Calculated properties

Calculations on CoC4N2H4I2 (#65) with SOGGA11 yield a DOS within ~0.4 eV of EF of 0.180 states/eV per atom, a spin polarization around the Fermi energy of 56.15 % and a max. atomic spin moment ms of 0.857 μB.

Calculations on Al2In2B3N7 (#44) with SevenNet-0 (machine-learned potential) yield a heat of formation of -0.51 eV per atom.

Calculations on AsOF (#9) (+2% biaxial strain in the (100) plane) with PBEsol+D3(BJ) yield an electron band mass of 0.87 m_0.

With r2SCAN, we obtain for Ni3PtPdCo3 (#69) a computed band gap of 0.00 eV.

Calculations on ordered ZrSnS2.5Se1.5 (#156) with PET-OMat-S+D3(BJ) (machine-learned potential) yield a lowest ω_opt(Γ) (< 0 if imaginary) of 15.96 1/cm.

With HSE06, we obtain for TiTaHfCo6Si6 (#42) a DOS within ~0.4 eV of EF of 0.308 states/eV per atom.

With optB88-vdW, we obtain for Al2CuIr (#67) (at 6 GPa) a computed band gap of 0.00 eV.

With optPBE-vdW, we obtain for RuMoTa4C2N4 (#8) (+0.5% biaxial strain in the (001) plane) a DOS within ~0.4 eV of EF of 0.448 states/eV per atom, an energy relative to the unstrained structure of 0.668 meV/atom and a mean in-plane stress σ∥ (positive = tensile) of 2.045 GPa.

Calculations on WVS3Se (#156) (at 8 GPa) with LDA yield a DOS within ~0.4 eV of EF of 0.422 states/eV per atom and a max. atomic spin moment ms of 0.027 μB.

With HSE06, we obtain for Mo4MgCa3O16 (#5) (+1.5% shear strain between [001] and [010]) a computed minimum direct band gap of 4.261 eV.

With PET-OMat-S+D3(BJ) (machine-learned potential), we obtain for Ga2CoSSe3 (#1) (remark: not the ground state) a lowest ω_opt(Γ) (< 0 if imaginary) of 83.55 1/cm.

With HSE06, we obtain for CoFe2Mn (#139) (remark: doubtful: it relaxed to a cell whose proportions differ from the given one's by over 8%) a heat of formation of 0.00 eV per atom.

Calculations on VK2Br6 (#225) (spins ferromagnetic) with r2SCAN yield a magnetic moment of 0.11 μB per atom.

Calculations on RuCuAl (Imma) (+0.5% uniaxial strain along [001]) with PBEsol yield a magnetic moment of 0.16 μB per atom.

With PBEsol, we obtain for vacancy-ordered double perovskite Cs2TeCl6 (#225) a lowest ω_opt(Γ) (< 0 if imaginary) of 43.97 1/cm, an ε∞ (isotropic average) of 3.396, a long-wavelength index of refraction (isotropic average) of 1.843 and an optical anisotropy Δn (ne − no) of 0.000.

With PET-MAD-S 1.6+D3(BJ) (machine-learned potential), we obtain for Ca5MgTe5S (Cm) (-0.75% biaxial strain in the (100) plane) an atomic volume of 29.0 Å3/atom.

With G0W0+BSE, we obtain for C2H3AuClN (#11) (at 2 GPa) a lowest direct exciton binding energy of 0.859 eV, an energy of the lowest optically active exciton of 4.382 eV and a refractive index at 589 nm including excitonic effects of 2.011.

With AM05, we obtain for SnCoNi2 (#216) a computed band gap of 0.00 eV.

With r2SCAN, we obtain for Co6NiGe (#187) a B0 of 192 GPa.

With LDA, we obtain for SnCl3F3Si (#12) a hole effective mass mh* harmonically averaged over directions of 2.176 m_0.

With r2SCAN, we obtain for Al5CuPtCo (#99) a DOS within ~0.2 eV of EF of 0.323 states/eV per atom, a spin polarization around the Fermi energy of 10.89 % and a max. atomic spin moment ms of 0.845 μB.

With r2SCAN, we obtain for MgCdTe2 (R3m) an electron band mass of 0.14 m_0.

Calculations on Al4NiCoIr2 (#99) with PBEsol yield a magnetic moment of 0.06 μB per atom.

Calculations on Fe5BGe2 (#140) with r2SCAN yield an atomic volume of 11.3 Å3/atom.